First-principles data

Formula; Symmetry; System; Functional; Remark; Result
SiH4 on N(CH3)2-covered C54 TiSi2(111) (Si-terminated, initially 3.7 N(CH3)2/nm²); -; slab cell with a surface area of 1.36 nm²; RPBE//rev-vdW-DF2; a rough estimate, and no saddle; energy cost of forcing the molecule through the layer, with respect to the gas 0.42 eV
amorphous gallium zinc oxide with an atomic Ga:Zn ratio of 1:1; -; "Zn atom (bonded to 4 O; 3.23 Å from the defect) at an O vacancy holding one H (charge -1; as H on metal; the missing O was bonded to 2 Ga and 1 Zn; nearest metals Ga at 1.9 Å, Zn at 1.9 Å, Ga at 2.4 Å, Zn at 3.2 Å and Ga at 3.3 Å)"; r²SCAN; "not checked against measurements; a learned potential made the glass; metals trap two of the electrons, and in HSE06 such forms are almost never as stable as charge +1; without the cell's charged background, about 0.2 eV higher per unit of positive charge; with the core hole its sign may differ"; "ΔEB(Zn 1s, initial state) with respect to the pristine-film Zn average 0.43 eV; initial-state contribution to the Zn 1s binding energy shift, referenced to the same atom with no defect present -0.11 eV"
amorphous InGaZnO4 of low density (4.75 g/cm³); -; "Zn atom (bonded to 4 O; 3.35 Å from the defect) at interstitial H (charge -1; as H on metal; nearest metals Ga at 1.6 Å, Ga at 2.0 Å, Ga at 2.8 Å, Zn at 3.3 Å and In at 3.4 Å)"; LAK on r2SCAN geometries; "such values missed their lab check; a learned potential made the glass; usually not the lowest form at this charge"; ⁶⁷Zn C_Q -18.8 MHz
bare Mo(110) surface; -; "reaction Mo(PhEt)2 → Mo(PhEt)* + PhEt* (Mo(PhEt)2 = bis(ethylbenzene)molybdenum) at a full inhibitor layer of bis(dimethylamino)dimethylsilane (bound by SiMe2(NMe2)2 → SiC6H17N2* + ½ H2; 2.0 per nm²), at a gas pressure of 10 Pa, in a 1.54 nm² simulation cell"; transition-state theory on rev-vdW-DF2//r2SCAN+rVV10; "not checked against measurements; a by-product's leaving isn't counted; a higher saddle may lie on the way; a structure isn't fully relaxed; from a constrained structure, not a true saddle; the inhibitors move aside, over an unknown barrier; with estimated vibrations"; "log10 of the net turnover frequency in s⁻¹ at 150 °C, neglecting competing reactions -38.0; log10 of the net turnover frequency in s⁻¹ at 250 °C, neglecting competing reactions -31.0; log10 of the net turnover frequency in s⁻¹ at 350 °C, neglecting competing reactions -26.1"
bare Ru(0001) surface; -; "MoO2Cl2 adsorbed on a full inhibitor layer of 3-hexyne (bound by hexyne → C6H9* + ½ H2; 3.2 per nm²), at a gas pressure of 10 Pa, in a 1.57 nm² simulation cell"; transition-state theory on r2SCAN+rVV10; "not checked against measurements; with estimated vibrations"; log10 of the equilibrium site occupancy (fraction of sites) by the intact molecule at 400 °C, neglecting reactions -8.2
diamond cubic Si; Fd-3m; interstitial Fe next to interstitial H, net spin 2 μB at charge +1 and 3 μB at charge 0, in a metastable form at charge 0; HISS; "other motions may carry the capture; one vibration describes it poorly; such barriers missed their lab check, and real ones can be far lower"; Marcus barrier height for hole trapping at the defect with charge 0 0.06 eV
hydroxylated α-Al2O3(0001), with 15.3 bridging OH per nm²; -; "reaction O-H* + O-AlEt2* → (O)2AlEt* + C2H6 (later ligand exchange; following O-H* + AlEt3 → O-AlEt2* + C2H6; the grafted Al is bonded to one O and one OH of the surface), 1.37 nm² cell"; r2SCAN+rVV10; not checked against measurements; "E_rxn to fully separated products -1.01 eV; energy of reaction to the adsorbed products (desorption not included) -1.29 eV; E_des (product) 0.28 eV"
O vacancy at the 180° domain wall on (100) in polar orthorhombic (Pca2₁) Hf0.5Zr0.5O2; -; with the tetragonal pattern reversed and the polar layers in register, cations ordered in planes that alternate along c, charge +2, defect at (0.25, 0.75, 0.25) of the non-polar parent's cell, 3-fold O site, one defect per 51 Å² of wall; r2SCAN on r2SCAN+rVV10 geometries; "not checked against measurements; the wall slides freely from some places; the wall is held partway through a step, so it depends on the defects' spacing; uncorrected for its images' field, which can attract the wall"; defect–domain-wall binding energy (positive = attractive) 1.135 eV